DFT results

Formula & Case & Theory & Remark & Result \\
\hline
polar orthorhombic (Pca21) HfO2 with La on 6.25% of the cation sites and compensating vacancies on 1.56% of the O sites & (111) film at -2% biaxial strain, one quasi-random Hf30La2O63 cell, lowest unconstrained path found for polarization reversal in 32 formula units & DFT (LDA) & not checked against measurements & ΔEsw (switching barrier) 44.0 meV per formula unit \\
wurtzite GaN with Zn on 12.5% of the cation sites and W on 4.17% of the cation sites & stress-free, one quasi-random Ga40Zn6W2N48 cell, lowest unconstrained path found for polarization reversal in 48 formula units & r2SCAN+rVV10 & not checked against measurements & ΔEsw (switching barrier) 104.7 meV per formula unit \\
Pca2₁ ZrO2 with 6.25% Nd on cation sites, compensated by vacancies on 1.56% of O sites & ε = 0% (biaxial), (001) film, Zr30Nd2O63 SQS supercell, uniform P reversal, spacer and polar layers trading places & r2SCAN+rVV10 & not checked against measurements & ΔEsw (switching barrier) 35.3 meV per formula unit; end-point energy difference of the switching path (final minus initial) at fixed dopant arrangement 23.1 meV per formula unit; Ps along c (ΔP/2) 46.4 μC cm⁻² \\
wurtzite AlN with Mg on 12.5% of the cation sites and W on 4.17% of the cation sites & stress-free, one quasi-random Al40Mg6W2N48 cell, uniform polarization reversal through the layered hexagonal structure & HSE06 on r2SCAN+rVV10 geometries & not checked against measurements & ΔEsw (switching barrier) 135.9 meV per formula unit \\
wurtzite-structure GaN containing 4.17 at.% strontium and 4.17 at.% hafnium relative to total cations & no applied stress, one quasirandom Ga44Sr2Hf2N48 supercell, single-domain homogeneous reversal by way of the h-BN-type structure & DFT (LDA) & not checked against measurements & ΔEsw (switching barrier) 420.7 meV per formula unit; end-point energy difference of the switching path (final minus initial) at fixed dopant arrangement 6.4 meV per formula unit; Ps along c (ΔP/2) 131.2 μC cm⁻² \\
cation–anion codoped Pca2₁ HfO2 (Y on 3.12% of cation sites, H on 1.56% of anion sites) & fully relaxed at zero stress, one Hf31YO63H special quasirandom structure, uniform switching path that exchanges the polar and spacer layers & DFT-PBEsol & not checked against measurements; another path to the same state is lower & ΔEsw (switching barrier) 93.0 meV per formula unit \\
wurtzite-structure AlN containing 8.33 at.% gallium and 8.33 at.% lutetium relative to total cations & stress-free, single Al40Ga4Lu4N48 special quasirandom structure, lowest-barrier path found without constraints for polarization reversal in 48 formula units & DFT (LDA) & not checked against measurements & ΔEsw (switching barrier) 88.6 meV per formula unit \\
wurtzite-structure AlN containing 12.5 at.% lithium and 25 at.% silicon relative to total cations & stress-free, single Al30Si12Li6N48 special quasirandom structure, lowest-barrier path found without constraints for polarization reversal in 48 formula units & DFT (LDA) & not checked against measurements & ΔEsw (switching barrier) 88.6 meV per formula unit \\